{"formula": "Cs2AgSbI6", "sg": "P-3m1", "xc": "HSE06", "calculated band-gap energy [eV]": 2.55}
{"formula": "tetragonal CsLiZnS2", "sg": "No. 119", "xc": "DD-RSH-CAM with spin-orbit coupling", "calculated band-gap energy [eV]": 4.79}
{"formula": "rhombohedral calcium indium sulfide", "sg": "No. 166", "xc": "HSE06", "calculated band-gap energy [eV]": 1.53, "observed": "CaIn2S4 (Fd-3m): band gap = 1.98 eV"}
{"formula": "MgB2ON2", "sg": "Cmc21", "xc": "HSE06", "calculated band-gap energy [eV]": 6.07}
{"formula": "monoclinic NaFe4Au3O12", "sg": "No. 9", "xc": "r²SCAN", "calculated band-gap energy [eV]": 0.00}
{"formula": "cubic vanadium(IV) oxide", "sg": "No. 229", "xc": "r²SCAN+U", "calculated band-gap energy [eV]": 0.00, "observed": "VO2 (monoclinic): band gap = 0.7 eV (semiconducting phase below 67 C)"}
{"formula": "monoclinic Na2FeRuO4", "sg": "No. 10", "xc": "r²SCAN+U", "calculated band-gap energy [eV]": 0.13}
{"formula": "hemimorphite (Zn4Si2O7(OH)2·H2O)", "xc": "PBE", "calculated band-gap energy [eV]": 3.19}
{"formula": "rhombohedral strontium sulphite", "sg": "No. 160", "xc": "DD-r²SCANH with spin-orbit coupling", "calculated band-gap energy [eV]": 6.16}
{"formula": "cubic aluminum orthovanadate", "sg": "No. 216", "xc": "HSE06", "calculated band-gap energy [eV]": 4.95}
{"formula": "trigonal CsHgCl3", "sg": "No. 154", "xc": "PBE", "calculated band-gap energy [eV]": 2.17}
{"formula": "MgSi(OH)6", "sg": "R3", "xc": "r²SCAN+rVV10", "calculated band-gap energy [eV]": 6.16}
{"formula": "trigonal EuB2O3F2", "sg": "No. 150", "xc": "HSE06+D3", "calculated band-gap energy [eV]": 5.26}
{"formula": "monoclinic Y2In3N5", "sg": "No. 4", "xc": "HSE06", "calculated band-gap energy [eV]": 2.23}
{"formula": "orthorhombic lead zinc tungstate", "sg": "No. 31", "xc": "DD-r²SCANH with spin-orbit coupling", "calculated band-gap energy [eV]": 3.95}
{"formula": "NaCu4GaO4", "sg": "I41/a", "xc": "HSE06", "calculated band-gap energy [eV]": 2.90}